Zr2Au (space group I4/mmm) was studied in r²SCAN, where its density of states N(E) averaged over approximately E_F ± 0.4 eV equals 0.595 states/eV per atom. Within PBEsol, the (11-20) facet of Ti4C3N (space group R-3m) (4.5 Å film) is found to have an average nearest-neighbor distance of 2.086 angstrom, a slab thickness between the outermost nuclei of 3.083 angstrom and a minimum distance between any two atoms of 2.035 angstrom. Neutral Va(Se) (next to 1 Mo and 2 W) in ordered W0.5Mo0.5Se2 (space group Pmma) (24-atom cell) was studied in PBE+D3(BJ), where its mean radial displacement of the defect's first coordination shell (positive outward) equals -0.066 angstrom and its maximum atomic displacement in the host lattice equals 0.081 angstrom. Neutral Va(S) (site 4 of 7) in W2Mo2SeS7 (space group Cm) (24-atom cell, from the pure elements) was studied in LDA (remark: doubtful: it includes the strain energy of another functional's geometry), where its defect formation energy equals 3.62 eV. Y2TiAlN4 (space group P-42m) was studied in PBEsol, where its density of states N(E) averaged over approximately E_F ± 0.4 eV equals 0.314 states/eV per atom and its E_mix (ref. Y3AlN4 and Ti3AlN4, both P-43m) equals 34.20 meV atom⁻¹. Within PET-MAD-S 1.6 (machine-learned potential), the (100) facet of Cs2FI (space group P4/mbm) (13.1 Å film) is found to have a surface energy σ of 0.16 J m-2. Ag(Si) (site 1 of 2) in ordered Ge0.25Si0.75O2 (space group Immm) (1 in 9) was studied in PBE0, where its calculated occupied-unoccupied gap equals 0.000 eV. Within PBE, Ti(Sc) in Sc2O2S (scandium oxysulfide) (space group P63/mmc) (25% Ti) is found to have a total spin magnetic moment of the cell of 0.955 μB and a largest on-site spin moment of 0.699 μB.